DFT results

crystal, case, method, remark, adsorption energy before reaction (negative if bound) [eV], reaction energy (from the separated reactants to the separated products) [eV], "reaction energy (from the separated reactants to the adsorbed products, before desorption) [eV]", desorption energy of the gaseous product [eV]
Si(100)-2×1 fully terminated by H–Si–Si–H dimers, "reaction Si-H* + TaCl5 → Si-TaCl4* + HCl (ligand exchange on a hydrogen-ended surface), cell area 1.18 nm²", RPBE//r2SCAN+rVV10, not checked against measurements, 0.40, 1.36, 1.76, -0.40